Calculated properties

When orthorhombic MgCs2Br4 in Pnma is calculated with r²SCAN, the bulk modulus K is 10 GPa. When monoclinic GaLa2N3 in C2/c is calculated with r2SCAN+rVV10, the mass density is 6.99 g/cc, the energy relative to the most stable decomposition products is -33 meV/atom and the cohesive energy Ec is 5.65 eV/atom. When GaLa2N3 (phase not stated) is measured, the density is 6.97 g/cm³ (167 K, calculated from X-ray cell). When tetragonal Ni15TaSb4 in P4/mmm is calculated with r²SCAN, the average volume per atom is 12.5 Å³ per atom. We ran r2SCAN+rVV10 on a neutral vacancy on the Ag sublattice in wurtz-stannite GaCd2AgS4 (at the Ag-rich extreme) and found that its energy of formation is 1.35 eV. We ran r²SCAN on rhombohedral InAsTe3 in R3m and found that its average volume per atom is 31.0 Å³ per atom. When the (100) surface of cubic Cu7BiO12 in Im-3 is calculated with RPBE, the O adsorption energy (RPBE) is 2.59 eV, the Cl adsorption energy (RPBE) is 0.19 eV and the ΔE_O* − ΔE_Cl* (RPBE) is 2.40 eV. We ran r²SCAN on orthorhombic AgSc3S in Pnma and found that its formation energy from the elements is -0.92 eV/atom. When hexagonal TaNaSe2 in P6_3/mmc is calculated with r2SCAN+rVV10, the bulk modulus K is 75 GPa. We ran r²SCAN on the (111) surface of cubic Al2Co in Fd-3m (without spin polarization) and found that its surface energy is 1.91 J/m². We ran r²SCAN on Cu16Zn8Sn7WS32 in I-4 and found that its average volume per atom is 19.7 Å³ per atom. We ran HSE on rhombohedral InY24La7O48 in R-3 and found that its average volume per atom is 15.5 Å³ per atom. When monoclinic Ta16ZnBa7O48 in Cm is calculated with B3LYP, the mass density is 6.78 g/cc and the energy relative to the most stable decomposition products is 19 meV/atom.